DFT results

[HSE06 hybrid DFT] monoclinic hafnium(IV) oxide (space group P21/c), Mo interstitial (Mo(i)), charge +1, spin 1/2, about C1 symmetry, nucleus: Hf with 7 O at 2.10 to 2.26 Å, 2.85 Å from the atom with the most spin (remark: hardly checked against measurements for such a metal; the isotropic part lacks core polarization): isotropic hyperfine coupling constant of ¹⁷⁷Hf = -4.70 MHz, ¹⁷⁷Hf dipolar HFC A_dip (A∥ = A_iso + 2A_dip) = 0.25 MHz